| formula | space group | theory | formation energy per atom [eV atom⁻¹] | experiment |
|---|---|---|---|---|
| tetragonal PbTiO3 | P4mm | DFT-r2SCAN | -2.60 | formation enthalpy -286.5 kcal/mol (distorted CaTiO3 type, 298 K) |